Computed values

TaZrS3 [P6322] | r²SCAN | atomic volume: 19.6 Å³ per atom
AlNb2Ti [I4/mmm] | r²SCAN | ΔH_f: -0.21 eV/atom
YO2H2F [Pmmn] | r2SCAN+rVV10 | magnetic moment per atom: 0.00 μB/atom
CrCoO4 [Cmcm] | r2SCAN+U | mass per unit volume: 4.07 g/cc | decomposition energy (negative if stable): -40 meV/atom [experimental value: CrCoO4 (phase not stated): density = 4 g/cm³ (298 K)]
MoMnCl4 [P422] | r2SCAN+U | largest local moment: 4.39 μ_B | J_s: 0.00 T
CsB3O5 [Cc] | r²SCAN | mass per unit volume: 3.35 g/cc | decomposition energy (negative if stable): -19 meV/atom | E_coh per atom: 6.31 eV/atom [experimental value: CsB3O5 (P212121): density = 3.357 g/cm³ (single crystal)]
MgK2Ge4 [Fddd] | r²SCAN | ΔH_f: -0.12 eV/atom
CuLiO2 [C2/c] | r2SCAN+rVV10 | ΔH_f: -1.24 eV/atom
V4Si2O11 [P1] | r2SCAN+U | decomposition energy (negative if stable): 40 meV/atom
ZrBe4N4 [P2/m] | r²SCAN | atomic volume: 8.8 Å³ per atom
CaB2O4(I), nonmagnetic calculation | r2SCAN+rVV10 | mass per unit volume: 2.76 g/cc | E_coh per atom: 6.69 eV/atom [experimental value: CaB2O4 (Pbcn): density = 2.715 g/cm³ (single crystal, X-ray density, X-ray diffraction)]
Fe2BaO4 [Ama2] | r2SCAN+U | ΔH_f: -2.15 eV/atom